Computed values

Hf10Ga3PbSnC6 (space group P3m1)
functional: PBEsol, for its lowest face
surface energy: 0.51 J/m2
work function Φ: 4.83 eV

MgHf18N12S15 (space group Cm)
functional: DFT (r2SCAN)
shear modulus μ: 62 GPa
Young modulus: 158 GPa